DFT results

According to TASK, tetragonal BaHfN2 [P4/nmm, no. 129] has a theoretical offset of the lowest direct gap above the band gap from the TASK meta-GGA of 0.04 eV. According to TASK, rutile GeO2 [P4_2/mnm, no. 136] has a theoretical offset of the lowest direct gap above the band gap from the TASK meta-GGA of 0.00 eV. According to TASK, orthorhombic N2S3O [P2_12_12_1, no. 19] has a theoretical offset of the lowest direct gap above the band gap from the TASK meta-GGA of 0.00 eV. At the TASK level, orthorhombic YAlS3 [Ama2, no. 40] shows a theoretical offset of the lowest direct gap above the band gap from the TASK meta-GGA of 0.02 eV. According to TASK, BaCu2Te2 [Pnma] has a theoretical offset of the lowest direct gap above the band gap from the TASK meta-GGA of 0.00 eV. At the TASK level, monoclinic K2Zn3SnP4 [Cm, no. 8] shows a theoretical offset of the lowest direct gap above the band gap from the TASK meta-GGA of 0.00 eV. According to TASK, LiZnPO4 [Pna21] has a theoretical offset of the lowest direct gap above the band gap from the TASK meta-GGA of 0.00 eV. At the TASK level, monoclinic Cd3Zn2TeSe4 [C2, no. 5] shows a theoretical offset of the lowest direct gap above the band gap from the TASK meta-GGA of 0.00 eV. At the TASK level, rhombohedral ordered Cd0.8Zn0.2O [R3m, no. 160] shows a theoretical offset of the lowest direct gap above the band gap from the TASK meta-GGA of 0.00 eV. According to TASK, enargite-type Cu3PS4 has a theoretical offset of the lowest direct gap above the band gap from the TASK meta-GGA of 0.15 eV. According to TASK, orthorhombic Sr3Ga2P4 [Pnnm, no. 58] has a theoretical offset of the lowest direct gap above the band gap from the TASK meta-GGA of 0.00 eV. According to TASK, orthorhombic Sr2CdAs2 [Cmc2_1, no. 36] has a theoretical offset of the lowest direct gap above the band gap from the TASK meta-GGA of 0.00 eV.